DFT results

compound & symmetry & functional & remark & highest phonon wavenumber at q = 0 (without LO–TO splitting) [cm⁻¹] \\
\hline
Al3GaN4 & Pm-3m & DFT (PBEsol) & without LO-TO splitting & 676 \\